First-principles data

According to PET-OMat-S (machine-learned potential), Mn3HgSeTe3 [P3m1] (remark: not the ground state) has a bulk modulus of 36 GPa.
At the SevenNet-0 (machine-learned potential) level, Nb3TaCN3 [P3m1] shows a bulk modulus of 219 GPa.
According to MACE-MPA-0 (machine-learned potential), CuNb5 [Cmmm] has a bulk modulus of 167 GPa.
According to PET-OMat-S (machine-learned potential), CsRbCa2P2 [P4mm] has a bulk modulus of 22 GPa.
According to PBEsol, SnIn2Ag [P4mm] has a bulk modulus of 55 GPa.
According to PBEsol, Ag3Pt3Mo2 [Amm2] has a bulk modulus of 205 GPa.
According to r2SCAN, SrBaLiO6I [R3] (remark: doubtful: the cell is unstable against strain in DFT) has a bulk modulus of 92 GPa.
According to PET-MAD-S 1.6+D3(BJ) (machine-learned potential), CdZn2MgTe2Se2 [Pm] has a bulk modulus of 49 GPa.
At the PBEsol level, Pt2HfGe3 [Pm] shows a bulk modulus of 106 GPa.
At the PBEsol level, AsNO [I212121] shows a bulk modulus of 39 GPa.
According to MACE-MPA-0 (machine-learned potential), Li2Au4YLa5 [I4mm] has a bulk modulus of 43 GPa.
At the PET-OMAD-S (machine-learned potential) level, Zn2SiSeS3 [P1] shows a bulk modulus of 48 GPa.
At the PBEsol level, Rb2ZnMgF6 [Fm-3m] shows a bulk modulus of 75 GPa.
At the PET-OMat-S (machine-learned potential) level, V6PtNi [Pm-3] shows a bulk modulus of 199 GPa.
At the r2SCAN level, MnBaAs [P4/nmm] (remark: doubtful: it relaxed to a cell whose proportions differ from the given one's by over 8%) shows a bulk modulus of 26 GPa.
According to PBEsol, PdAg2Cu [I4/mmm] has a bulk modulus of 148 GPa.
At the HSE06 level, AlCuSc2 [P4/mmm] shows a bulk modulus of 84 GPa.
According to PET-OMat-S (machine-learned potential), In5AlAs6 [P-4m2] has a bulk modulus of 51 GPa.
At the PBEsol level, AlGa2InSb4 [Pmm2] shows a bulk modulus of 50 GPa.
At the PBEsol level, Sn5SSe4 [I4/mmm] shows a bulk modulus of 57 GPa.
According to PET-OMAD-S (machine-learned potential), ScAu5 [P4/mmm] has a bulk modulus of 142 GPa.
According to PBEsol, LaAuZn2Ga [I-4m2] has a bulk modulus of 89 GPa.
At the PET-OMAD-S (machine-learned potential) level, NbTi3C2N2 [P4mm] shows a bulk modulus of 261 GPa.
At the HSE06+D3(BJ) level, Al4HfZrN4 [P2/m] shows a bulk modulus of 202 GPa.